When VMgSi₂O₆ [C2/c, No. 15] is calculated with r2SCAN+U, the shear modulus μ is 86 GPa and the elastic modulus (E) is 215 GPa.
We ran r2SCAN on TiCrB3 [Cmcm] and found that its shear modulus μ is 227 GPa and its elastic modulus (E) is 497 GPa.
When Rb2Li10Ca7B48F12 [P4/mmm] is calculated with r2SCAN+rVV10, the shear modulus μ is 65 GPa and the elastic modulus (E) is 160 GPa.
We ran r2SCAN on the Zr-Fe-Co-Al compound ZrFe₂Co₂Al₈ [P4/nmm, No. 129] and found that its shear modulus μ is 98 GPa and its elastic modulus (E) is 237 GPa.